Simulation summary

Q: What does DFT-PBE give for CsTlPb2F6 (R3) (biaxially strained by -0.5% in the (0001) plane)?
A: The lattice strain Δd/d0 of the (0001) planes is 0.706 %.

Q: What does DFT-PBEsol give for WSiC2 (P3m1) (-0.5% biaxial strain in the (0001) plane)?
A: The lattice strain Δd/d0 of the (0001) planes is 0.285 %.

Q: What does DFT-PBEsol give for Hf4TiCN4 (R3m) (-3% biaxial strain in the (0001) plane)?
A: The lattice strain Δd/d0 of the (0001) planes is 2.428 %.

Task: estimate the DFT-PBEsol result for ordered Sn1.5Ge1.5N4 (P-6) (biaxially strained by -1% in the (0001) plane).
Answer: lattice strain Δd/d0 of the (0001) planes 0.254 %

Task: estimate the DFT-PBE result for ScCo4Si (P-6m2) (biaxially strained by -1.2% in the (0001) plane).
Answer: lattice strain Δd/d0 of the (0001) planes 1.027 %

Q: What does DFT-PBE give for InScNP (P3m1) (+1.5% biaxial strain in the (0001) plane)?
A: The lattice strain Δd/d0 of the (0001) planes is -1.249 %.

Q: What does DFT-PBEsol give for In2GaAlN4 (P3m1) (-0.8% biaxial strain in the (0001) plane)?
A: The lattice strain Δd/d0 of the (0001) planes is 0.479 %.

Task: estimate the DFT-PBE result for PdNiGe (P3m1) (biaxially strained by -1.6% in the (0001) plane).
Answer: lattice strain Δd/d0 of the (0001) planes 3.975 %

Q: What does DFT-PBE give for ZnSiN2 (P3m1) (biaxially strained by -1.2% in the (0001) plane)?
A: The lattice strain Δd/d0 of the (0001) planes is 0.505 %.

Q: What does DFT-r2SCAN give for Nb2CAs MAX phase (P63/mmc) (-2.4% biaxial strain in the (0001) plane)?
A: The lattice strain Δd/d0 of the (0001) planes is 2.340 %.

Q: What does DFT-PBE give for Nb3Te4 (P6_3/m) (biaxially strained by +0.5% in the (0001) plane)?
A: The lattice strain Δd/d0 of the (0001) planes is -0.384 %.

Q: What does DFT-PBE give for Ag3AsSe3 (R3c) (biaxially strained by -2% in the (0001) plane)?
A: The lattice strain Δd/d0 of the (0001) planes is 4.079 %.